First-principles data

## SrCa₃La₂As₂O₁₂ (P1)
r2SCANh results
energy of formation: -2.8 eV/atom